| Crystal | Method | Remark | Result |
|---|---|---|---|
| NbSb₂(001) [C2/m] deposited on GaN(11-20) [P6₃mc] | r2SCAN+rVV10 | - | closest atomic contact across the interface 2.03 Å; interfacial dipole shift -0.68 eV |
| Ru(0001)/YVO₄(100) (zircon structure) stack | r2SCAN+rVV10 | - | metal–substrate distance 1.96 Å |
| CdS(0001)A [P6₃mc] on Ga₂O₃(0001) [R-3c] | r2SCAN+rVV10 with HSE06 band edges | - | valence band offset (CdS relative to Ga₂O₃) 1.46 eV; conduction band offset (CdS relative to Ga₂O₃) -0.98 eV |
| Ni₅Ga₃ on top of c-BN(001) | r2SCAN with HSE06 band edges | this method failed its lab check | Schottky barrier height for electrons 3.07 eV; Schottky barrier height for holes 2.71 eV |